DFT results

Q: What does r2SCAN give for BaTe2O7 [Imma]?
A: The formation energy per atom is -1.5 eV atom⁻¹.

Task: estimate the r2SCAN+rVV10 result for Mg3Rh2Sb4 [R3].
Answer: formation energy per atom -0.5 eV atom⁻¹

Q: What does r2SCAN+rVV10 give for Al5BiP4 [Amm2]?
A: The formation energy per atom is -0.5 eV atom⁻¹.

Task: estimate the r2SCAN result for AuGeLa [P63mc].
Answer: formation energy per atom -1.0 eV atom⁻¹

Task: estimate the r2SCAN result for Co3GeSi2Zr3 [P-62m].
Answer: formation energy per atom -0.7 eV atom⁻¹

Task: estimate the r2SCAN+rVV10 result for Cu6InP3 [Pmm2].
Answer: formation energy per atom -0.1 eV atom⁻¹

Task: estimate the r2SCAN result for C3NbTi2 [Pnma].
Answer: formation energy per atom -0.9 eV atom⁻¹

Task: estimate the r2SCAN+rVV10 result for B2O5Si [R32].
Answer: formation energy per atom -2.7 eV atom⁻¹

Q: What does r2SCAN give for Mo9Si [P-1]?
A: The formation energy per atom is 0.0 eV atom⁻¹.

Task: estimate the r2SCAN result for Ba2Bi2OSe4 [C2/m].
Answer: formation energy per atom -1.5 eV atom⁻¹

Q: What does r2SCAN+rVV10 give for BaBiIn2Sb [Pm]?
A: The formation energy per atom is -0.6 eV atom⁻¹.

Task: estimate the r2SCAN+rVV10 result for MnP2 [Pnnm].
Answer: formation energy per atom -0.4 eV atom⁻¹

Q: What does r2SCAN+rVV10 give for Au3FSe [P-1]?
A: The formation energy per atom is -0.4 eV atom⁻¹.

Task: estimate the r2SCAN+U result for IrVO3 [P4/nmm].
Answer: formation energy per atom -1.6 eV atom⁻¹

Q: What does r2SCAN give for AlCu3Ga4N4V12 [R3]?
A: The formation energy per atom is -0.7 eV atom⁻¹.

Task: estimate the r2SCAN+rVV10 result for Mn2Au3Sb3 [P4/mmm].
Answer: formation energy per atom 0.0 eV atom⁻¹